DFT results

Formula  Case  Method  Remark  Result
freestanding ZrO2 membrane with (100) faces and 6 cation layers, derived from the monoclinic P21/c polymorph  adsorbate density 1 NH3/28 Å² on each face  r2SCAN+rVV10  not checked against measurements; sensitive to the arrangement of H; the k-mesh can miss a band edge  average ionization potential of the two surfaces 5.54 eV; electron affinity averaged over both surfaces 1.63 eV; calculated energy gap (counting any surface states) 3.9 eV
freestanding HfO2 membrane with (100) faces and 7 cation layers, derived from the monoclinic P21/c polymorph  nothing adsorbed on either face  HSE06 on r2SCAN+rVV10 geometries  not checked against measurements; the k-mesh can miss a band edge  ionisation energy I measured to the upper of the slab's two vacuum levels 8.25 eV; lower of the two faces' vacuum levels minus the valence band edge energy 7.99 eV; electron affinity (EA) at the higher-vacuum-level face 2.98 eV; electron affinity of the surface with the lower vacuum level 2.72 eV; calculated energy gap (counting any surface states) 5.3 eV
Pca2_1 Hf0.5Zr0.5O2 (010) slab in vacuum (6 cation layers)  spontaneous polarization along c, Hf/Zr/Hf/Zr plane sequence, top and bottom surfaces each with 2 H2O added per 27 Å²  HSE06 on r2SCAN+rVV10 geometries  this method missed its lab check; sensitive to the arrangement of H; the k-mesh can miss a band edge  average bulk-referenced IP of the two surfaces 7.80 eV